Calculated properties

r2SCAN+rVV10 gives Ba1 P1 Sb1 (space group No. 11) an interband ε2 (0.5 eV) of 33, an interband ε2 (0.75 eV) of 17, an interband ε2 (1 eV) of 10, an interband ε2 (1.25 eV) of 11, an interband ε2 (1.5 eV) of 23 and an interband ε2 (2 eV) of 11.
r²SCAN predicts that Ge1 Ir2 La5 (space group No. 140) has a volume of 27.6 Å³ per atom.
r2SCAN+rVV10 gives Ag2 Au1 Sb1 Te4 (space group No. 10) a mean Bader basin volume (Ag) of 20.5 Å³, a mean Bader basin volume (Au) of 24.1 Å³, a mean Bader basin volume (Sb) of 24.9 Å³ and a mean Bader basin volume (Te) of 30.1 Å³.
r²SCAN gives ZnSiP (space group C2/m) a r2SCAN gap without the coupling of 0.19 eV.